Simulation summary

| Formula | Symmetry | Case | Theory | Result |
|---|---|---|---|---|
| ScGe2SbS5 | - | free-standing 2D crystal, biaxial strain ε_∥ = +2% | PBE | strain energy 5.890 meV/atom; avg. in-plane σ_2D (tension > 0) 3.467 N/m |
| BaMoS3 | P63/mmc | +0.8% biaxial strain in the (11-20) plane | SevenNet-l3i5 (machine-learned potential) | strain energy 0.748 meV/atom; average in-plane stress (tensile positive) 0.641 GPa |
| NbMo3N4 | P-6m2, #187 | +1% (0001) biaxial strain, out-of-plane dimension fixed | PBE | strain energy 4.446 meV/atom; average in-plane stress (tensile positive) 7.135 GPa |
| AgP2 | P2_1/c, #14 | strained +4.5% in shear between [001] and [010] | PW91 | strain energy 5.915 meV/atom; shear stress 2.143 GPa |